| compound | symmetry | case | functional | IP [eV] |
|---|---|---|---|---|
| orthorhombic Ga2NiO4(110) slab | Imma | top layer half a plane of Ga, then NiGaO4, from the bulk band edges | HSE06 hybrid DFT | 6.66 |